Simulation summary

amorphous In-Ga-Zn oxide (In:Ga:Zn = 1:3:2), O atom (bonded to 1 In and 2 Ga; 2.94 Å from the defect) (the lower in coupling of 2 such) at interstitial H (charge -1; as H on metal; nearest metals Ga at 1.8 Å, In at 1.9 Å, Ga at 3.1 Å, Ga at 3.3 Å and Ga at 3.3 Å) by r2SCAN (remark: such values missed their lab check; a learned potential made the glass; usually not the lowest form at this charge; includes a lasting rearrangement of the glass) → C_Q (e²qQ/h) of ¹⁷O 5.23 MHz, electric-field-gradient (EFG) asymmetry η 0.54
aqueous [Ba(C3H2O4)(OH)(H2O)5]⁻, distorted capped trigonal prismatic, singlet, ligand bound by 1 carboxyl O; ligand, in any protonation state: malonate by B3LYP-D4/C-PCM with no outer waters → Ba–O coordination distance for the bound carboxyl group 2.769 angstrom, barium–hydroxide bond length 2.544 angstrom, shortest Ba–O(water) distance 2.820 angstrom, d_max(Ba–OH2) 2.865 angstrom
five-coordinate site of α-AlF₃(01-12), ligand transfer F* + SiCl4 → Cl* + SiFCl3, which hands Cl to a top Al atom (originally bonded to 5 F), A = 1.92 nm² per surface cell by HSE06-D3(BJ)//r2SCAN+rVV10 (remark: r2SCAN+rVV10 missed its lab check on barriers) → energy barrier from the adsorbed state 0.38 eV, ΔE_TS (relative to the separated reactants) -0.26 eV, E_a,rev (from the adsorbed products) 0.20 eV
Si(111)–CH₃ (one Si–CH₃ bond on each surface Si), C atom (in CF2; bonded to 2 F, and to C and Si of the surface) of reacted CF2 (turned into C2H3F2 (with CH3 from the slab, on Si)), adsorption density 0.87 nm⁻² by r2SCAN on r2SCAN+rVV10 geometries (remark: other products may be lower) → Bader charge on C in the ground state 0.51 e, final-state partial charge on C from Bader analysis, including the charge of the core hole -0.05 e, ΔN_Bader of the adsorbate (core-hole state minus ground state, overestimates charge transfer) 0.83
O vacancy with added H and NH2 near the interface of SiO2 on Si(001) (model 2), Si side of interface 1, d = 0.8 Å by TASK (remark: one site in one model; one charge is only metastable; a lower structure may be missing; the same calculation in HSE06 missed its lab check) → ε(+2/0) − E_VBM, Si -0.16 eV, ε(+1/0) − E_VBM, Si -0.44 eV
hydroxyl-terminated α-Al₂O₃(0001) (15.3 μ-OH/nm²), band of the rock of CH3 bonded to Si (mixed with the antisymmetric Si-C stretch of CH3 bonded to Si; the 3rd highest in wavenumber of 3 such; 2 modes per cell) at the reacting site before the step O-SiMe3* + TiCl4 → O-TiCl3* + SiMe3Cl (earlier: SiMe3(NMe2) binds at O-H and loses NMe2 as HNMe2), A_cell = 1.4 nm² by PBEsol (remark: not checked against measurements) → integrated IR absorption intensity per cell, polarised along the surface normal 1.5 km/mol
2H-WS2 [P63/mmc], N on S's site next to Ta on W's site, 2H polytype, at the measured lattice, charge 0, atom: N with 2 W at 2.00 Å and 1 Ta at 2.03 Å, part of the defect by r2SCAN → ground-state Bader charge of N -1.24 e
the gas-phase dissociation Cr(C2Me2)(CO)4⁺ → Cr(C2Me2)(CO)3 + CO⁺, C2Me2: 2-butyne by ωB97M-V//ωB97X-D3(BJ) (remark: not checked against measurements; far from the other functionals; a ground state's spin is unsure) → energy change on dissociation at 0 K 8.74 eV